Simulation summary

Q: What does r2SCAN+rVV10 give for the reaction SiH3Me → SiH2Me* + H* (SiH3Me = methylsilane) on Si0.5Ge0.5(100)-(2×1), with one Cl on each dimer atom (1.22 nm² cell) (remark: one random arrangement of the alloy)?
A: The Si-Si distance at the transition state (a bond that the reaction forms) is 2.67 Å, the H-Ge distance at the transition state (a bond that the reaction forms) is 2.08 Å, the Si-H distance at the transition state (a bond that the reaction breaks) is 1.83 Å and the lower bound on the transition state's imaginary frequency is 804 cm-1.

Task: estimate the r2SCAN+rVV10 result for the reaction Si2H5* → SiH2* + SiH3* (decomposition of an adsorbed fragment; the group's SiH3 moves to a surface Si atom that is three or more bonds from its site, and its Si atom bonds to a surface Si atom that is bonded to its site) at neighbouring atoms of two dimers in one row (Si-Si2H5 and Si-H) on Si(001)-(2×1) with no spectator adsorbates around the reaction site (2.36 nm² cell) (remark: a bare dimer is flat rather than buckled in some state; an unconfirmed saddle).
Answer: Si-Si distance at the transition state (a bond that the reaction forms, shorter of two) 2.55 Å, Si-Si distance at the transition state (a bond that the reaction forms, longer of two) 3.92 Å, Si-Si distance at the transition state (a bond that the reaction breaks) 2.57 Å and lower bound on the transition state's imaginary frequency 268 cm-1